DFT results

Task: estimate the transition-state theory on r²SCAN+rVV10 result for the reaction H* + H* → H2(g) (recombinative desorption) at the two atoms of one dimer (Ge-H and Ge-H) on otherwise clean Ge(001)-2×1 at ε∥ = −1.5% (surface supercell of 2.48 nm²) (remark: this method missed its lab check on barriers; a higher saddle may lie on the way; other bonds change too; the surface rearranged as it relaxed).
Answer: log10 of the rate coefficient for crossing the barrier, in s⁻¹, at 300 °C -3.0, log10 of the rate coefficient for crossing the barrier, in s⁻¹, at 400 °C -0.6 and log10 of the rate coefficient for crossing the barrier, in s⁻¹, at 500 °C 1.3

Q: What does transition-state theory on r²SCAN+rVV10 give for the reaction HfCl4 → HfCl3* + Cl* (dissociative adsorption) on bare amorphous Al2O3 (1.11 nm² cell) (remark: this method missed its lab check on barriers; one patch of a glass that a learned potential made)?
A: The lg(k/s⁻¹) for passage over the barrier from the adsorbed state at 100 °C is 10.4, the lg(k/s⁻¹) for passage over the barrier from the adsorbed state at 200 °C is 10.8, the lg(k/s⁻¹) for passage over the barrier from the adsorbed state at 300 °C is 11.1 and the lg(k/s⁻¹) for passage over the barrier from the adsorbed state at 400 °C is 11.2.

Task: estimate the transition-state theory on HSE06-D3(BJ)//r²SCAN+rVV10 with a ωB97M-V cluster correction result for the etch step (*O)3Si(OH) + HF(g) + HF(g) → (*O)3SiF + HF(g) + H2O(g) (HF replacing OH, with a second HF as the proton's relay) on amorphous SiO$_{2}$ surface bearing 1.4 free OH groups per square nanometer (reacting Si initially has O nearest neighbors at 1.62, 1.64, 1.64 and 1.66 Å and loses its bond to the one at 1.62 Å, 1.45 nm² cell) (remark: r2SCAN+rVV10 missed its lab check on barriers; one patch of a glass that a learned potential made; one site of one small amorphous model; other bonds change too; the surface is metastable, as it has a lower form).
Answer: log10 of the rate constant in s⁻¹ for passage from the adsorbed state through the TS at 25 °C 0.9, log10 of the rate constant in s⁻¹ for passage from the adsorbed state through the TS at 250 °C 5.3 and log10 of the rate constant in s⁻¹ for passage from the adsorbed state through the TS at 600 °C 7.6

Task: estimate the transition-state theory on HSE06-D3(BJ)//r²SCAN+rVV10 result for the reaction O-H* + AlMe2(OiPr) → O-AlMe(OiPr)* + CH4 (first ligand exchange) on hydroxylated β-Ga2O3(010), with 5.8 terminal OH and 5.8 bridging OH per nm² (1.37 nm² cell) (remark: r2SCAN+rVV10 missed its lab check on barriers).
Answer: common logarithm of the rate constant in s⁻¹ for the adsorbed reactant to cross the barrier at 100 °C 3.4, common logarithm of the rate constant in s⁻¹ for the adsorbed reactant to cross the barrier at 200 °C 5.2, common logarithm of the rate constant in s⁻¹ for the adsorbed reactant to cross the barrier at 300 °C 6.4 and common logarithm of the rate constant in s⁻¹ for the adsorbed reactant to cross the barrier at 400 °C 7.2

Q: What does transition-state theory on r²SCAN+rVV10 give for the reaction H* + H* → H2(g) (recombinative desorption) at neighbouring atoms of two dimers in one row (Ge-H and Ge-H) on otherwise clean Ge(001)-(2×1) with the first atom dimerised to one B atom (surface supercell of 2.56 nm²) (remark: this method missed its lab check on barriers)?
A: The log10 of the rate coefficient for crossing the barrier, in s⁻¹, at 300 °C is 0.2, the log10 of the rate coefficient for crossing the barrier, in s⁻¹, at 400 °C is 2.1 and the log10 of the rate coefficient for crossing the barrier, in s⁻¹, at 500 °C is 3.6.

Task: estimate the transition-state theory on rev-vdW-DF2//r²SCAN+rVV10 result for the reaction AlCl3(g) → AlCl2* + Cl* (dissociative adsorption; AlCl2 goes to the N atom and Cl to the Al atom) at two bonded surface atoms (bare Al and bare N) on clean AlN (10$\bar{1}$0) (surface supercell of 1.23 nm²) (remark: r2SCAN+rVV10 missed its lab check on barriers).
Answer: common logarithm of the rate constant in s⁻¹ for the adsorbed reactant to cross the barrier at 1100 °C 11.6, common logarithm of the rate constant in s⁻¹ for the adsorbed reactant to cross the barrier at 1350 °C 11.8 and common logarithm of the rate constant in s⁻¹ for the adsorbed reactant to cross the barrier at 1600 °C 11.9

Q: What does transition-state theory on rev-vdW-DF2//r²SCAN+rVV10 give for the reaction SiHCl3(g) → SiHCl2* + Cl* (dissociative adsorption) at two bonded surface atoms (bare Ge and bare Ge) on otherwise H-covered Si(110) (1.25 nm² cell) (remark: r2SCAN+rVV10 missed its lab check on barriers)?
A: The common logarithm of the rate constant in s⁻¹ for the adsorbed reactant to cross the barrier at 800 °C is 9.5 and the common logarithm of the rate constant in s⁻¹ for the adsorbed reactant to cross the barrier at 1000 °C is 9.8.

Q: What does transition-state theory on rev-vdW-DF2//r²SCAN+rVV10 give for the reaction SiH2Cl* → SiHCl* + H* (decomposition of an adsorbed fragment; the group's H moves to a surface Si atom that is three or more bonds from its site, and its Si atom bonds to a surface Si atom that is two bonds from its site) at the two atoms of one dimer (Si-SiH2Cl and Si-Cl) on otherwise clean Si(001)-2×1, strained by −1.5% in its plane (2.29 nm² cell) (remark: r2SCAN+rVV10 missed its lab check on barriers; a lower path may exist)?
A: The log10 of the rate coefficient for crossing the barrier, in s⁻¹, at 400 °C is 1.4, the log10 of the rate coefficient for crossing the barrier, in s⁻¹, at 600 °C is 3.9, the log10 of the rate coefficient for crossing the barrier, in s⁻¹, at 800 °C is 5.4 and the log10 of the rate coefficient for crossing the barrier, in s⁻¹, at 1000 °C is 6.5.

Q: What does transition-state theory on rev-vdW-DF2//r²SCAN+rVV10 give for the reaction AsH3(g) → AsH2* + H* (dissociative adsorption) at the two atoms of one dimer (bare Si and bare Si) on clean Si$_{0.75}$Ge$_{0.25}$(001)-(2×1) at the in-plane lattice constant of Si (−1.0% strain) (surface supercell of 2.36 nm²) (remark: r2SCAN+rVV10 missed its lab check on barriers; one random arrangement of the alloy)?
A: The common logarithm of the rate constant in s⁻¹ for the adsorbed reactant to cross the barrier at 800 °C is 10.0 and the common logarithm of the rate constant in s⁻¹ for the adsorbed reactant to cross the barrier at 1000 °C is 10.4.

Task: estimate the transition-state theory on r²SCAN+rVV10 result for the reaction Cl* + H* → HCl(g) (recombinative desorption) at neighbouring atoms of two dimers in one row (Si-Cl and Si-H) on Si(001)-(2×1):H (H-capped apart from the reacting sites, first atom dimer-bonded to one C) (surface supercell of 2.36 nm²) (remark: this method missed its lab check on barriers; a state with two lone dangling bonds may have a lower, spin-polarized form; the saddle may be that of another motion).
Answer: log10 of the rate coefficient for crossing the barrier, in s⁻¹, at 400 °C -9.2, log10 of the rate coefficient for crossing the barrier, in s⁻¹, at 600 °C -3.6, log10 of the rate coefficient for crossing the barrier, in s⁻¹, at 800 °C -0.1 and log10 of the rate coefficient for crossing the barrier, in s⁻¹, at 1000 °C 2.3

Q: What does transition-state theory on r²SCAN+rVV10 give for the reaction Sn (adatom) + Sb (top layer) → Sn (top layer) + Sb (adatom) (an adatom's exchange into the top layer) on clean Si(001)-2×1, with its top layer of Sb (2.36 nm² cell) (remark: not checked against measurements; a spin crossing wasn't calculated; the path was followed in a higher electronic state)?
A: The log10 of the rate coefficient for crossing the barrier, in s⁻¹, at 400 °C is 4.4, the log10 of the rate coefficient for crossing the barrier, in s⁻¹, at 600 °C is 6.2, the log10 of the rate coefficient for crossing the barrier, in s⁻¹, at 800 °C is 7.4 and the log10 of the rate coefficient for crossing the barrier, in s⁻¹, at 1000 °C is 8.2.

Q: What does transition-state theory on rev-vdW-DF2//r²SCAN+rVV10 give for the reaction Mo(CO)6 → Mo(CO)5* + CO* (dissociative adsorption) on unpassivated Al(111) surface (surface supercell of 1.10 nm²) (remark: r2SCAN+rVV10 missed its lab check on barriers)?
A: The common logarithm of the rate constant in s⁻¹ for the adsorbed reactant to cross the barrier at 300 °C is 6.2 and the common logarithm of the rate constant in s⁻¹ for the adsorbed reactant to cross the barrier at 400 °C is 7.1.

Q: What does transition-state theory on rev-vdW-DF2//r²SCAN+rVV10 give for the etch step *AlCl2 + *Cl → AlCl3(g) (the Al is an adatom, and takes Cl from the terrace) on RuAl(110) bearing 4.0 Cl per nm² on the terrace (cell area 1.00 nm²) (remark: not checked against measurements; its electronic state is in doubt; r2SCAN+rVV10's magnetism here may be an artefact; the products lie above the transition state)?
A: The log10 of the rate coefficient for barrier crossing in s⁻¹ at 25 °C is 8.2, the log10 of the rate coefficient for barrier crossing in s⁻¹ at 250 °C is 10.1 and the log10 of the rate coefficient for barrier crossing in s⁻¹ at 600 °C is 11.1.

Q: What does transition-state theory on RPBE//r²SCAN+rVV10 give for the reaction PH2* → PH* + H* (decomposition of an adsorbed fragment; the group's H moves to a surface Si atom that is two bonds from its site, and its P atom bonds to a surface Si atom that is two bonds from its site) at the two atoms of one dimer (Si-PH2 and Si-H) on otherwise clean Si(001)-2×1, with one P atom just under the site (2.36 nm² cell) (remark: r2SCAN+rVV10 missed its lab check on barriers; a bare dimer is flat rather than buckled in some state)?
A: The log10 of the rate coefficient for crossing the barrier, in s⁻¹, at 400 °C is 6.9, the log10 of the rate coefficient for crossing the barrier, in s⁻¹, at 600 °C is 8.2, the log10 of the rate coefficient for crossing the barrier, in s⁻¹, at 800 °C is 9.0 and the log10 of the rate coefficient for crossing the barrier, in s⁻¹, at 1000 °C is 9.6.

Q: What does transition-state theory on RPBE//r²SCAN+rVV10 give for the reaction NH2* + H* → NH3(g) (recombinative desorption) at two neighbouring top atoms (Ga-NH2 and Ga-H) on otherwise H-covered GaN(0001) surface at −1.5% biaxial in-plane strain (3/4 ML H, 1.02 nm² supercell) (remark: r2SCAN+rVV10 missed its lab check on barriers; the products lie above the transition state; the surface rearranged as it relaxed)?
A: The log10 of the rate coefficient for crossing the barrier, in s⁻¹, at 700 °C is 6.5, the log10 of the rate coefficient for crossing the barrier, in s⁻¹, at 900 °C is 7.7 and the log10 of the rate coefficient for crossing the barrier, in s⁻¹, at 1100 °C is 8.6.

Task: estimate the transition-state theory on RPBE//r²SCAN+rVV10 result for the etch step *MoOF2 + *F → MoOF3(g) (the Mo is an adatom, and takes F from the terrace) on Mo(110) whose terrace holds 0.9 F atoms per nm² (cell area 1.12 nm²) (remark: not checked against measurements; the products lie above the transition state).
Answer: log10 of the rate coefficient for barrier crossing in s⁻¹ at 25 °C 5.1, log10 of the rate coefficient for barrier crossing in s⁻¹ at 250 °C 8.3 and log10 of the rate coefficient for barrier crossing in s⁻¹ at 600 °C 9.9

Q: What does transition-state theory on r²SCAN+rVV10 give for the reaction N-H* + HfCp(NMe2)3 → N-Hf(C5H5)(NMe2)2* + HNMe2 (first ligand exchange) on β-Si$_{3}$N$_{4}$(0001) with 6.0 surface NH$_{2}$ and 6.0 surface NH species per square nanometre (surface supercell of 1.50 nm²) (remark: this method missed its lab check on barriers)?
A: The common logarithm of the rate constant in s⁻¹ for the adsorbed reactant to cross the barrier at 100 °C is -2.0, the common logarithm of the rate constant in s⁻¹ for the adsorbed reactant to cross the barrier at 200 °C is 1.1, the common logarithm of the rate constant in s⁻¹ for the adsorbed reactant to cross the barrier at 300 °C is 3.1 and the common logarithm of the rate constant in s⁻¹ for the adsorbed reactant to cross the barrier at 400 °C is 4.5.